At the rev-vdW-DF2 level, the surface reaction (CH3)2NNH2* → N(CH3)2* + NH2* on the (0001) facet of Ru precovered with 0.6 p-cymene nm⁻² (1.59 nm² cell, cymene: p-cymene) (remark: this method missed its lab check on clean surfaces' barriers; any barrier to entering the layer is left out) shows an apparent activation energy relative to the gas-phase reactant of -1.18 eV.
According to rev-vdW-DF2, scission of surface-bound RhCl(PF3)2 into surface-bound RhCl(PF3) and PF3 on Rh(111) predosed with B to 23.5 atoms/nm² (1.57 nm² of surface per periodic cell) (remark: this method missed its lab check on clean surfaces' barriers; the layer has a lower arrangement that the search missed; the barrier may be far too high, as the path may not begin at the reactant's lowest pose; the surface itself rearranges; the search may have missed a lower arrangement of the layer) has an apparent activation energy relative to the gas-phase reactant of -3.10 eV.